Simulation summary

r2SCAN+rVV10 run on SiBCN glass (H atomic fraction 8%, model stoichiometry Si₂₈B₂₄N₅₄C₈H₁₀), reaction B-C + NH3 → B-NH2 + H-C of one molecule with one B-C bond, at one 1.72 Å bond picked for a low transition state, with the attacked B bonded to 1 N and 2 C, and the leaving C to 4 B at angles of 87°, 109° and 119° to the bond, at the transition state (remark: the glass is a bond-switching model) finished: Bader charge of the attacked B = 2.19 e, Bader charge of the leaving C = -2.44 e, Bader charge of the molecule's N = -1.52 e, Bader charge of the transferred H = 0.42 e
r2SCAN+rVV10 run on borophosphosilicate glass with three B and two P to 14 Si (modelled as Si28B6P4O75), reaction B-O + H2 → B-H + H-O of one molecule with one B-O bond, at one 1.35 Å bond picked as typical, with the attacked B bonded to 3 O, and the leaving O to 1 B and 1 Si at an angle of 149° to the bond, with the molecule beside it, before it reacts (remark: the glass is a bond-switching model) finished: Bader charge of the attacked B = 2.44 e, Bader charge of the leaving O = -1.63 e, Bader charge of the molecule's attacking H = 0.00 e, Bader charge of the transferred H = 0.01 e
r2SCAN+rVV10 run on B-doped silica glass with B/Si = 4/15 (simulated as Si₃₀B₈O₇₂), reaction B-O + HF → B-F + H-O of one molecule with one B-O bond, at one 1.36 Å bond picked as typical, with the attacked B bonded to 3 O, and the leaving O to 1 B and 1 Si at an angle of 143° to the bond, before the molecule comes (remark: the glass is a bond-switching model) finished: Bader charge of the attacked B = 2.43 e, Bader charge of the leaving O = -1.63 e
r2SCAN+rVV10 run on amorphous sp² network of BN, reaction B-N + NH3 → B-NH2 + H-N of one molecule with one B-N bond, TS for attack on B at one typical site: 1.47 Å bond, B with 3 N neighbors, leaving N with 3 B neighbors, angles to the bond 110° and 122° (remark: the glass is a bond-switching model; the attacked bond doesn't fully break) finished: Bader charge of the attacked B = 2.28 e, Bader charge of the leaving N = -2.10 e, Bader charge of the molecule's N = -1.42 e, Bader charge of the transferred H = 0.50 e